Task: estimate the rev-vdW-DF2 with spin-orbit coupling result for a bilayer of α-In2Se3-type In2Te3 (fourfold side down) on α-In2Se3-type In2Te3 (fourfold side up) in AcBbA BaAcB stacking (sites lettered from the bottom, anions in capitals) (remark: not checked against measurements).
Answer: valence band maximum at the Γ point with respect to the top-surface vacuum level -5.467 eV, layer-resolved VBM weight (layer 1, numbered bottom to top) 50 %, layer-resolved VBM weight (layer 2, numbered bottom to top) 50 %, CBM energy at the Γ point referenced to the top-surface vacuum level -5.187 eV, layer-projected weight of the conduction band minimum (CBM) on layer 1 from the bottom 50 % and layer-projected weight of the conduction band minimum (CBM) on layer 2 from the bottom 50 %

Task: estimate the r2SCAN+rVV10 result for an antiparallel bilayer of GaSe-type InTe in AbbA BaaB stacking (sites lettered from the bottom, anions in capitals) (remark: not checked against measurements).
Answer: energy of the top of the valence band measured from the vacuum level on the upper side, at 0.12 of the distance from Γ to K -5.336 eV, layer-resolved VBM weight (layer 1, numbered bottom to top) 50 %, layer-resolved VBM weight (layer 2, numbered bottom to top) 50 %, conduction band edge at M with respect to the vacuum level above the slab -3.994 eV, layer-projected weight of the conduction band minimum (CBM) on layer 1 from the bottom 50 % and layer-projected weight of the conduction band minimum (CBM) on layer 2 from the bottom 50 %

Q: What does rev-vdW-DF2 with spin-orbit coupling give for the SMoSe/SeMoS bilayer of Janus MoSSe in the AbA BcB configuration (compressed along the stacking direction at 8 GPa, stacking written bottom first, anions in caps) (remark: not checked against measurements)?
A: The valence band maximum at the Γ point with respect to the top-surface vacuum level is -5.735 eV, the layer-resolved VBM weight (layer 1, numbered bottom to top) is 44 %, the layer-resolved VBM weight (layer 2, numbered bottom to top) is 56 %, the conduction band minimum at 0.58 of the way along Γ–K relative to the top vacuum level is -4.846 eV, the layer-projected weight of the conduction band minimum (CBM) on layer 1 from the bottom is 63 % and the layer-projected weight of the conduction band minimum (CBM) on layer 2 from the bottom is 37 %.

Task: estimate the LDA result for a bilayer of ZrSSe (S-Zr-Se from the bottom) in AbC AcB stacking (stacking sequence read from the bottom up, capital letters denote anions) (remark: not checked against measurements).
Answer: valence band edge Ev relative to the vacuum above the top surface -5.898 eV and E_CBM w.r.t. the vacuum above the top surface -5.493 eV

Q: What does rev-vdW-DF2 with spin-orbit coupling give for a parallel bilayer of GaSe-type AlSe on ZrS2 in AbC AbbA stacking (sites lettered from the bottom, anions in capitals, strained to a common lattice) (remark: not checked against measurements)?
A: The energy of the top of the valence band measured from the vacuum level on the upper side, at 0.24 of the distance from Γ to K is -6.005 eV, the layer-resolved VBM weight (layer 1, numbered bottom to top) is 16 %, the layer-resolved VBM weight (layer 2, numbered bottom to top) is 84 %, the conduction band edge at M with respect to the vacuum level above the slab is -5.326 eV, the layer-projected weight of the conduction band minimum (CBM) on layer 1 from the bottom is 99 % and the layer-projected weight of the conduction band minimum (CBM) on layer 2 from the bottom is 1 %.

Task: estimate the r2SCAN+rVV10 result for a bilayer of MoSiGeN4 (N-Ge-N-Mo-N-Si-N from the bottom) on MoSi2N4 in AbBcBbA CaAbAaC stacking (stacking written from the bottom layer up, anion sites capitalized, lattice mismatch fully accommodated by strain) (remark: not checked against measurements).
Answer: valence band maximum at the Γ point with respect to the top-surface vacuum level -4.891 eV, layer-resolved VBM weight (layer 1, numbered bottom to top) 98 %, layer-resolved VBM weight (layer 2, numbered bottom to top) 2 %, conduction band edge at K with respect to the vacuum level above the slab -3.679 eV, layer-projected weight of the conduction band minimum (CBM) on layer 1 from the bottom 0.00 % and layer-projected weight of the conduction band minimum (CBM) on layer 2 from the bottom 100 %

Q: What does rev-vdW-DF2 give for parallel bilayer CaCl2 (CdI2 prototype) in the laterally shifted AbC BcA stacking (stacking sequence read from the bottom up, capital letters denote anions) (remark: not checked against measurements)?
A: The valence band edge Ev relative to the vacuum above the top surface is -8.168 eV and the E_CBM w.r.t. the vacuum above the top surface is -2.738 eV.

Task: estimate the r2SCAN+rVV10 result for a 6-layer stack of BN in Ab Bc Ca Ab Ca Ab stacking (sites lettered from the bottom, anions in capitals) (remark: not checked against measurements).
Answer: VBM energy at K with the top-side vacuum level set to zero -5.729 eV, layer-resolved VBM weight (layer 1, numbered bottom to top) 100 %, layer-resolved VBM weight (layer 2, numbered bottom to top) 0.00 %, layer-resolved VBM weight (layer 3, numbered bottom to top) 0.00 %, layer-resolved VBM weight (layer 4, numbered bottom to top) 0.00 % and layer-resolved VBM weight (layer 5, numbered bottom to top) 0.00 %

Task: estimate the r2SCAN+rVV10 result for single-layer AgSbP2Se6 with the CuInP2S6 structure (downward dipole, relaxed starting from a polar structure) (remark: not checked against measurements; it has no polar well).
Answer: energy of the top of the valence band measured from the vacuum level on the upper side, at 0.44 of the distance from Γ to K -5.612 eV and conduction band edge at K with respect to the vacuum level above the slab -4.014 eV

Q: What does optB86b-vdW give for a bilayer of H-MoSeTe (Se-Mo-Te from the bottom) in AbA BcB stacking (stacking sequence read from the bottom up, capital letters denote anions) (remark: not checked against measurements)?
A: The valence band edge Ev relative to the vacuum above the top surface is -4.449 eV and the E_CBM w.r.t. the vacuum above the top surface is -3.603 eV.

Q: What does r2SCAN+rVV10 give for an R-type WSi2N4 bilayer with AbBcBbA BcCaCcB stacking (compressed along the stacking direction at 2 GPa, stacking written bottom first, anions in caps) (remark: not checked against measurements)?
A: The valence band maximum at the Γ point with respect to the top-surface vacuum level is -4.967 eV, the layer-resolved VBM weight (layer 1, numbered bottom to top) is 94 %, the layer-resolved VBM weight (layer 2, numbered bottom to top) is 6 %, the conduction band edge at K with respect to the vacuum level above the slab is -2.943 eV, the layer-projected weight of the conduction band minimum (CBM) on layer 1 from the bottom is 0.00 % and the layer-projected weight of the conduction band minimum (CBM) on layer 2 from the bottom is 100 %.

Q: What does rev-vdW-DF2 give for a bilayer of HfSSe (S-Hf-Se from the bottom) on HfSSe (Se-Hf-S from the bottom) in AcB CaB stacking (sites lettered from the bottom, anions in capitals) (remark: not checked against measurements)?
A: The valence band edge Ev relative to the vacuum above the top surface is -5.905 eV and the E_CBM w.r.t. the vacuum above the top surface is -5.256 eV.

Q: What does rev-vdW-DF2 with spin-orbit coupling give for a bilayer of GaSe-type Ga2SeTe (Se-Ga-Ga-Te from the bottom) in AbbA BaaB stacking (stacking sequence read from the bottom up, capital letters denote anions) (remark: not checked against measurements)?
A: The valence band maximum at the Γ point with respect to the top-surface vacuum level is -4.677 eV, the layer-resolved VBM weight (layer 1, numbered bottom to top) is 100 %, the layer-resolved VBM weight (layer 2, numbered bottom to top) is 0.00 %, the CBM energy at the Γ point referenced to the top-surface vacuum level is -4.142 eV, the layer-projected weight of the conduction band minimum (CBM) on layer 1 from the bottom is 24 % and the layer-projected weight of the conduction band minimum (CBM) on layer 2 from the bottom is 76 %.

Task: estimate the r2SCAN+rVV10 result for the SeWS/SWSe bilayer of Janus WSSe in the AbA BcB configuration (compressed along the stacking direction at 2 GPa, stacking written bottom first, anions in caps) (remark: not checked against measurements).
Answer: valence band maximum at the Γ point with respect to the top-surface vacuum level -4.638 eV, layer-resolved VBM weight (layer 1, numbered bottom to top) 46 %, layer-resolved VBM weight (layer 2, numbered bottom to top) 54 %, conduction band edge at K with respect to the vacuum level above the slab -3.585 eV, layer-projected weight of the conduction band minimum (CBM) on layer 1 from the bottom 100 % and layer-projected weight of the conduction band minimum (CBM) on layer 2 from the bottom 0.00 %

Task: estimate the rev-vdW-DF2 with spin-orbit coupling result for ZrSSe (Se-Zr-S from the top) on PtSe2 in the AbC AbC stacking (stacking written from the bottom layer up, anion sites capitalized, lattice mismatch fully accommodated by strain) (remark: not checked against measurements).
Answer: energy of the top of the valence band measured from the vacuum level on the upper side, at 0.21 of the distance from Γ to K -5.674 eV, layer-resolved VBM weight (layer 1, numbered bottom to top) 90 %, layer-resolved VBM weight (layer 2, numbered bottom to top) 10 %, conduction band edge at M with respect to the vacuum level above the slab -5.394 eV, layer-projected weight of the conduction band minimum (CBM) on layer 1 from the bottom 2 % and layer-projected weight of the conduction band minimum (CBM) on layer 2 from the bottom 98 %

Task: estimate the r2SCAN+rVV10 result for monolayer GaS on a polar monolayer of α-In2Se3-type Ga2Te3 (2×2 on √3×√3 cells, rotated by 30°, the polar layer strained to fit, the polar layer's dipole towards GaS, which lies on its fourfold side) (remark: not checked against measurements).
Answer: valence band maximum relative to the vacuum above (at 0.47 of the way from Γ to K in the supercell's folded zone) -4.603 eV, layer-resolved VBM weight (layer 1, numbered bottom to top) 100 %, layer-resolved VBM weight (layer 2, numbered bottom to top) 0.00 %, EC − E_vac,top at M (supercell folded Brillouin zone) -4.142 eV, layer-projected weight of the conduction band minimum (CBM) on layer 1 from the bottom 100 % and layer-projected weight of the conduction band minimum (CBM) on layer 2 from the bottom 0.00 %

Q: What does PBEsol with spin-orbit coupling give for single-layer CuSbP2Se6 with the CuInP2S6 structure (dipole-up state, relaxation started from a polar geometry) (remark: not checked against measurements; another form is lower than the polar one)?
A: The E_VBM − E_vac(top) at 0.53 of the way from Γ to M is -5.174 eV and the CBM energy at the Γ point referenced to the top-surface vacuum level is -4.168 eV.

Task: estimate the HSE06 on r2SCAN+rVV10 geometries result for a bilayer of α-In2Se3-type Ga2Te3 (fourfold side down) on α-In2Se3-type Ga2Te3 (fourfold side up) in AcBbA CbBaC stacking (stacking sequence read from the bottom up, capital letters denote anions) (remark: not checked against measurements; a layer's own planes slip at some shifts, so it may keep its form only by symmetry).
Answer: E_VBM − E_vac(top) at 0.30 of the way from Γ to M -5.548 eV, layer-resolved VBM weight (layer 1, numbered bottom to top) 50 %, layer-resolved VBM weight (layer 2, numbered bottom to top) 50 %, conduction band edge at M with respect to the vacuum level above the slab -4.887 eV, layer-projected weight of the conduction band minimum (CBM) on layer 1 from the bottom 50 % and layer-projected weight of the conduction band minimum (CBM) on layer 2 from the bottom 50 %

Task: estimate the r2SCAN+rVV10 result for a 6-layer stack of MoS2 in AbA CaC AbA BcB CaC AbA stacking (sites lettered from the bottom, anions in capitals) (remark: not checked against measurements).
Answer: valence band maximum at the Γ point with respect to the top-surface vacuum level -5.604 eV, layer-resolved VBM weight (layer 1, numbered bottom to top) 0.00 %, layer-resolved VBM weight (layer 2, numbered bottom to top) 2 %, layer-resolved VBM weight (layer 3, numbered bottom to top) 10 %, layer-resolved VBM weight (layer 4, numbered bottom to top) 30 % and layer-resolved VBM weight (layer 5, numbered bottom to top) 42 %

Task: estimate the r2SCAN+rVV10 result for a bilayer of WSiGeN4 (N-Ge-N-W-N-Si-N from the bottom) on MoSi2N4 in AbBcBbA CaAbAaC stacking (stacking written from the bottom layer up, anion sites capitalized, lattice mismatch fully accommodated by strain) (remark: not checked against measurements).
Answer: valence band maximum at the Γ point with respect to the top-surface vacuum level -4.898 eV, layer-resolved VBM weight (layer 1, numbered bottom to top) 92 %, layer-resolved VBM weight (layer 2, numbered bottom to top) 8 %, conduction band edge at K with respect to the vacuum level above the slab -3.217 eV, layer-projected weight of the conduction band minimum (CBM) on layer 1 from the bottom 100 % and layer-projected weight of the conduction band minimum (CBM) on layer 2 from the bottom 0.00 %

Q: What does rev-vdW-DF2 give for polar α-In2Se3-type monolayer In2Te3 covered with a monolayer of GaSe (30°-twisted 2×2-on-√3×√3 heterostructure, misfit strain in the polar layer, its octahedral side in contact, its dipole directed away from GaSe) (remark: not checked against measurements)?
A: The valence band edge Ev relative to the vacuum above the top surface is -5.595 eV and the E_CBM w.r.t. the vacuum above the top surface is -4.951 eV.

Task: estimate the rev-vdW-DF2 with spin-orbit coupling result for R-type (parallel) bilayer GaSe with the stacking sequence AbbA BccB (-4% in-plane biaxial strain, sites labeled bottom to top, uppercase for anions and lowercase for cations) (remark: not checked against measurements).
Answer: valence band maximum at the Γ point with respect to the top-surface vacuum level -5.797 eV, layer-resolved VBM weight (layer 1, numbered bottom to top) 31 %, layer-resolved VBM weight (layer 2, numbered bottom to top) 69 %, conduction band edge at M with respect to the vacuum level above the slab -3.875 eV, layer-projected weight of the conduction band minimum (CBM) on layer 1 from the bottom 56 % and layer-projected weight of the conduction band minimum (CBM) on layer 2 from the bottom 44 %

Task: estimate the optB86b-vdW result for monolayer boron phosphide on a polar monolayer of α-In2Se3-type Ga2Se3 (2×2 on √3×√3 cells, rotated by 30°, the polar layer strained to fit, the polar layer's dipole towards boron phosphide, which lies on its fourfold side) (remark: not checked against measurements).
Answer: valence band edge Ev relative to the vacuum above the top surface -4.683 eV and E_CBM w.r.t. the vacuum above the top surface -4.390 eV

Q: What does PBEsol with spin-orbit coupling give for single-layer SnS-type Ge2STe with upper Ge/S and lower Ge/Te atoms (optimized after seeding polar displacements) (remark: not checked against measurements; another form is lower than the polar one)?
A: The valence band maximum relative to the vacuum above, at 0.79 of the way from Γ to X is -4.278 eV and the conduction band minimum relative to the vacuum above (at 0.15 of the way from X to S) is -3.609 eV.

Task: estimate the LDA result for a bilayer of SnSSe (Se-Sn-S from the bottom) on SnSSe (S-Sn-Se from the bottom) in AbC AcB stacking (stacking sequence read from the bottom up, capital letters denote anions) (remark: not checked against measurements).
Answer: valence band edge Ev relative to the vacuum above the top surface -6.330 eV and E_CBM w.r.t. the vacuum above the top surface -5.678 eV

Q: What does r2SCAN+rVV10 give for ML NbOBr2 (structure type: NbOI2) (+2% uniaxial strain along the halogen-bridged axis, other axis clamped, relaxed from a polar start) (remark: not checked against measurements)?
A: The valence band maximum relative to the vacuum above (at X) is -5.921 eV and the conduction band edge at Y with respect to the vacuum level above the slab is -4.892 eV.

Q: What does LDA give for a bilayer of GaSe-type GaInS2 (S-In-Ga-S from the bottom) on HfSe2 in AbC BaaB stacking (stacking written from the bottom layer up, anion sites capitalized, lattice mismatch fully accommodated by strain) (remark: not checked against measurements)?
A: The valence band edge Ev relative to the vacuum above the top surface is -5.260 eV and the E_CBM w.r.t. the vacuum above the top surface is -5.023 eV.

Q: What does r2SCAN+rVV10 give for an α-In2Se3-type In2S3 bilayer with AcBbA BcCaB stacking and the fourfold-coordinated cations of both layers next to the interface (-4% in-plane biaxial strain, sites labeled bottom to top, uppercase for anions and lowercase for cations) (remark: not checked against measurements; a layer's own planes slip at some shifts, so it may keep its form only by symmetry)?
A: The valence band maximum at the Γ point with respect to the top-surface vacuum level is -7.119 eV, the layer-resolved VBM weight (layer 1, numbered bottom to top) is 100 %, the layer-resolved VBM weight (layer 2, numbered bottom to top) is 0.00 %, the CBM energy at the Γ point referenced to the top-surface vacuum level is -5.757 eV, the layer-projected weight of the conduction band minimum (CBM) on layer 1 from the bottom is 49 % and the layer-projected weight of the conduction band minimum (CBM) on layer 2 from the bottom is 51 %.

Task: estimate the HSE06 on r2SCAN+rVV10 geometries result for an antiparallel bilayer of GaSe-type AlS in AbbA CbbC stacking (sites lettered from the bottom, anions in capitals) (remark: not checked against measurements).
Answer: energy of the top of the valence band measured from the vacuum level on the upper side, at 0.30 of the distance from Γ to K -6.561 eV, layer-resolved VBM weight (layer 1, numbered bottom to top) 50 %, layer-resolved VBM weight (layer 2, numbered bottom to top) 50 %, conduction band edge at M with respect to the vacuum level above the slab -3.958 eV, layer-projected weight of the conduction band minimum (CBM) on layer 1 from the bottom 50 % and layer-projected weight of the conduction band minimum (CBM) on layer 2 from the bottom 50 %

Q: What does r2SCAN+rVV10 give for polar α-In2Se3-type monolayer Al2Se3 covered with a monolayer of PtSe2 (PtSe2 (1×1) on the four-coordinate face of the polar monolayer (1×1), the latter strained to match and polarized toward the interface) (remark: not checked against measurements)?
A: The E_VBM − E_vac(top) at 0.20 of the way from Γ to M is -4.884 eV, the layer-resolved VBM weight (layer 1, numbered bottom to top) is 100 %, the layer-resolved VBM weight (layer 2, numbered bottom to top) is 0.00 %, the conduction band edge at a fraction 0.44 of the Γ→M path, referenced to the vacuum level above the slab is -4.359 eV, the layer-projected weight of the conduction band minimum (CBM) on layer 1 from the bottom is 2 % and the layer-projected weight of the conduction band minimum (CBM) on layer 2 from the bottom is 98 %.

Task: estimate the rev-vdW-DF2 result for a parallel bilayer of Bi2Se3 in AbCaB CaBcA stacking (stacking sequence read from the bottom up, capital letters denote anions) (remark: not checked against measurements).
Answer: valence band edge Ev relative to the vacuum above the top surface -5.790 eV and E_CBM w.r.t. the vacuum above the top surface -5.285 eV

Task: estimate the HSE06 on r2SCAN+rVV10 geometries result for ML SiSe (structure type: SnS) (optimized after seeding polar displacements) (remark: not checked against measurements; another form is lower than the polar one).
Answer: valence band maximum at the Γ point with respect to the top-surface vacuum level -5.533 eV and conduction band minimum at 0.78 of the way along Γ–Y relative to the top vacuum level -3.614 eV